DFT results

Ga3AlN3As (P3m1) | HSE | ΔH_f -0.41 eV atom⁻¹
RbZnSbCl₆ (P312, trigonal) | HSE | ΔH_f -1.29 eV atom⁻¹